Calculations on Ca on Ga's site next to Mn on Ga's site in wurtzite GaN in P63mc (charge -1, spin 2, about Cs symmetry, nucleus: Ga with 4 N at 1.91 to 1.97 Å, 3.22 Å from the atom with the most spin, mean of 2 alike) with r2SCAN on HSE06 geometries (remark: the isotropic part lacks core polarization; in a test radical the isotropic part was over 25% off the all-electron value) yield a Fermi contact term for ⁶⁹Ga of 30.4 MHz and a ⁶⁹Ga anisotropic hyperfine parameter b (A∥ = a + 2b) of 1.75 MHz.